We ran r²SCAN on Ge2 Ni1 Sm1 (Cmcm) and found that its optical dielectric constant (real part, 633 nm) is 2.0 and its imaginary permittivity ε″ at 633 nm is 17.

We ran r²SCAN on Ti3Zn3O (Fd-3m) and found that its optical dielectric constant (real part, 633 nm) is 1.1 and its imaginary permittivity ε″ at 633 nm is 18.

When Ga1 Hf1 Ru2 (Fm-3m) is calculated with r²SCAN, the optical dielectric constant (real part, 633 nm) is 15 and the imaginary permittivity ε″ at 633 nm is 17.

We ran r²SCAN on Y10Ge3Sb3 (P-62m) and found that its optical dielectric constant (real part, 633 nm) is 4.9 and its imaginary permittivity ε″ at 633 nm is 16.

We ran r²SCAN on Ir1 Rh1 Si2 Sr1 (I-4m2) and found that its optical dielectric constant (real part, 633 nm) is 1.9 and its imaginary permittivity ε″ at 633 nm is 12.

We ran r²SCAN on Ca1 Pd1 Sn2 (P2₁/m) and found that its optical dielectric constant (real part, 633 nm) is 1.3 and its imaginary permittivity ε″ at 633 nm is 13.

We ran r²SCAN on Co2 P4 Sr1 (I4/mmm) and found that its optical dielectric constant (real part, 633 nm) is 6.0 and its imaginary permittivity ε″ at 633 nm is 14.

We ran r²SCAN on RuIrZnSn (F-43m) and found that its optical dielectric constant (real part, 633 nm) is 6.2 and its imaginary permittivity ε″ at 633 nm is 15.

We ran r²SCAN on Co1 Ga1 Hf1 Ru1 (F-43m) and found that its optical dielectric constant (real part, 633 nm) is 2.7 and its imaginary permittivity ε″ at 633 nm is 21.

When B2 Mn1 W2 (P4/mbm) is calculated with r²SCAN, the optical dielectric constant (real part, 633 nm) is 0.01 and the imaginary permittivity ε″ at 633 nm is 24.

When Al1 Ba1 Zn1 (P-6m2) is calculated with r²SCAN, the optical dielectric constant (real part, 633 nm) is -6.4 and the imaginary permittivity ε″ at 633 nm is 6.7.

When Sc6As3Se2S (C2/m) is calculated with r²SCAN, the optical dielectric constant (real part, 633 nm) is 5.8 and the imaginary permittivity ε″ at 633 nm is 5.1.